{"compound": "GeSiO₄", "space_group": "No. 47", "system": "substitutional S impurity at the O site (S(O)) (next to 3 Ge), substituted fraction x = 1/32", "method": "mBEEF", "remark": "doubtful: it includes the strain energy of another functional's geometry", "substitution energy E_sub [eV]": 6.92}
{"compound": "In₃Al₂N₅", "space_group": "No. 166", "method": "hybrid DFT (HSE06)", "computed largest gap near EF [eV]": 2.576, "computed HOMO-LUMO gap [eV]": 2.576, "experiment": "Al0.40In0.60N (alloy, P63mc): optical gap = 2.3 eV (film, 298 K, apparent gap, high residual carrier concentration, optical transmittance)"}
{"compound": "NaInSi2O6", "space_group": "C2/c", "system": "(001) surface, 10.3 Å film", "method": "r2SCAN+D3(BJ)+SOC", "E_vac − E_VBM [eV]": 5.94}
{"compound": "In2PSb", "space_group": "Amm2", "system": "(110) surface, 9.1 Å film", "method": "hybrid DFT (HSE06)", "DOS near EF (about ±0.2 eV) [states/eV per atom]": 0.215}
{"compound": "BaLaAl₂O₆", "space_group": "No. 225", "system": "substitutional K impurity at the La site (K(La)), substituted fraction x = 1/4", "method": "optB86b-vdW", "remark": "doubtful: the average over energy may be far from the value at the Fermi level itself, and can even change the other way", "DOS near EF (about ±0.4 eV) [states/eV per atom]": 0.708}
{"compound": "LaLu₂TaO₇", "space_group": "No. 63", "system": "substitutional Ti impurity at the Ta site (Ti(Ta)), substituted fraction x = 1/4", "method": "HISS", "computed largest gap near EF [eV]": 4.803, "computed HOMO-LUMO gap [eV]": 0.264, "total spin magnetic moment of the cell [μB]": 1, "maximum site-projected spin moment [μB]": 0.219}
{"compound": "Ti₂Cu₃Al₃", "space_group": "No. 47", "method": "HISS", "DOS near EF (about ±0.4 eV) [states/eV per atom]": 0.516}
{"compound": "Pt₆NbAl₈", "space_group": "No. 8", "system": "middle one of the dopant pairs", "method": "hybrid DFT (HSE06)", "DOS near EF (about ±0.4 eV) [states/eV per atom]": 0.206}
{"compound": "Sc₂BiSe", "space_group": "No. 160", "method": "LAK", "DOS near EF (about ±0.4 eV) [states/eV per atom]": 0.559}
{"compound": "IrP₂", "space_group": "No. 14", "method": "DFT (r2SCAN)", "V/N [Å^3/atom]": 15.3}
{"compound": "Au₃VSe₄", "space_group": "No. 215", "system": "neutral Se vacancy (Vac(Se)), 32-atom supercell, elemental reference states", "method": "DFT (r2SCAN)", "ΔEf [eV]": 1.34}
{"compound": "rock salt InP", "system": "substitutional Zr impurity at the In site (Zr(In)), substituted fraction x = 1/16", "method": "DFT-PBEsol", "DOS near EF (about ±0.4 eV) [states/eV per atom]": 0.448}